Within SCAN+rVV10, NiAgPd2In2 (P3m1, No. 156) is found to have a DOS near EF (about ±0.2 eV) of 0.419 states/eV per atom.

Ti6AuIn (Pm-3, No. 200) (pressure: 1.5 GPa) was studied in TM (remark: doubtful: the average over energy may be far from the value at the Fermi level itself, and can even change the other way), where its DOS near EF (about ±0.2 eV) equals 1.028 states/eV per atom.

Within HSE06, CaPdSn6 (P4/mmm, No. 123) is found to have a DOS near EF (about ±0.2 eV) of 0.437 states/eV per atom.

Within LDA, scandium disilicide (Cmcm, No. 63) is found to have a DOS near EF (about ±0.2 eV) of 0.361 states/eV per atom.

La4RhAu2In (R-3m) (at 4.5 GPa) was studied in mTASK, where its DOS near EF (about ±0.2 eV) equals 0.472 states/eV per atom.

Sr2MgGa2As4 (C2/m, No. 12) was studied in MS-PBEl, where its DOS near EF (about ±0.2 eV) equals 0.106 states/eV per atom.

gamma-TiAl (P4/mmm) (+1% uniaxial strain along [001], other dimensions held) was studied in PBEsol, where its DOS near EF (about ±0.2 eV) equals 0.922 states/eV per atom, its average band velocity magnitude at EF equals 3.659 10⁵ m/s, its strain energy equals 0.946 meV/atom and its uniaxial stress σ (positive in tension) equals 1.772 GPa.

Within mBEEF, SrAu2P2 (I4/mmm, No. 139) is found to have a DOS near EF (about ±0.2 eV) of 0.178 states/eV per atom.